First-principles data

We ran DFT-PBEsol on CoSe (P63/mmc, No. 194) and found that its second-order elastic constant C13 is 111.6 GPa, its second-order elastic constant C33 is 257.6 GPa, its second-order elastic constant C44 is 37.41 GPa, its Voigt-Reuss-Hill Poisson ratio ν_VRH is 0.359, its longitudinal sound velocity vl (polycrystalline) is 5.184 km/s and its polycrystalline transverse sound velocity is 2.428 km/s.
We ran DFT-PBEsol on ScGaAl2N4 (P-42m, No. 111) and found that its second-order elastic constant C13 is 151.5 GPa, its second-order elastic constant C33 is 243.7 GPa, its second-order elastic constant C44 is 109.5 GPa, its Voigt-Reuss-Hill Poisson ratio ν_VRH is 0.313, its longitudinal sound velocity vl (polycrystalline) is 8.393 km/s and its polycrystalline transverse sound velocity is 4.377 km/s.
We ran DFT-PBEsol on NbNi (P4/nmm, No. 129) and found that its second-order elastic constant C13 is 163.7 GPa, its second-order elastic constant C33 is 307.6 GPa, its second-order elastic constant C44 is 89.64 GPa and its Voigt-Reuss-Hill Poisson ratio ν_VRH is 0.392.
We ran DFT-PBEsol on LiAgAl2S4 (I-4, No. 82) and found that its second-order elastic constant C13 is 51.06 GPa, its second-order elastic constant C33 is 74.44 GPa, its second-order elastic constant C44 is 30.78 GPa, its Voigt-Reuss-Hill Poisson ratio ν_VRH is 0.334, its longitudinal sound velocity vl (polycrystalline) is 5.362 km/s and its polycrystalline transverse sound velocity is 2.678 km/s.